Simulation summary

ZnCdC2N4 (R-3m), 1 + 1 superlattice by PET-MAD-S 1.6 (machine-learned potential) → bulk modulus 107 GPa
monoclinic Zr₆Si₂BC (C2/m, monoclinic), periodic 1/1 multilayer by PET-OMat-S (machine-learned potential) → bulk modulus 137 GPa
LiPdCu6 (P4/mmm), 1 + 1 superlattice by MACE-MPA-0 (machine-learned potential) → bulk modulus 114 GPa
orthorhombic AuAg (Pbcm, orthorhombic), periodic 2/2 multilayer by GGA-PBEsol → bulk modulus 143 GPa
hexagonal CaBaSi₄ (P6/mmm, hexagonal), periodic 1/1 multilayer by r²SCAN (remark: doubtful: differences from other cells or methods may come from unequal k-meshes, smearings or other settings) → bulk modulus 58 GPa
Ba2Sr2Hg3Ga (Pmm2), 1 + 1 superlattice by PET-OMat-S (machine-learned potential) → bulk modulus 22 GPa
monoclinic Sn₄RbCs₃Sb₄ (Cm, monoclinic) by MACE-MPA-0 (machine-learned potential) → bulk modulus 18 GPa
trigonal Zn₂Au₂LuMg (P3̄m1, trigonal) by SevenNet-l3i5 (machine-learned potential) → bulk modulus 81 GPa
tetragonal PtPdYb₂Sb₂ (P4̄m2, tetragonal), periodic 1/1 multilayer by GGA-PBEsol → bulk modulus 91 GPa
monoclinic Al₂PtPdLaAg (P2/m, monoclinic), periodic 1/1 multilayer by SevenNet-l3i5 (machine-learned potential) → bulk modulus 100 GPa
LaYOs4 (Pmma), 2 + 2 superlattice by GGA-PBEsol → bulk modulus 208 GPa
tetragonal GaAlZn₂Y (P4/nmm, tetragonal), periodic 1/1 multilayer by PET-MAD-S 1.6 (machine-learned potential) → bulk modulus 84 GPa
cubic RhTa₆Sb (Pm3̄, cubic), periodic 1/1 multilayer by MACE-MPA-0 (machine-learned potential) → bulk modulus 268 GPa
monoclinic InCdAgS₃ (Cm, monoclinic) by PET-OMat-S (machine-learned potential) → bulk modulus 51 GPa
ZrTiNb4Cd2 (P-4m2), 1 + 1 superlattice by SevenNet-l3i5 (machine-learned potential) → bulk modulus 142 GPa
TiCu2 (P6/mmm) by EAM (force field) → bulk modulus 103 GPa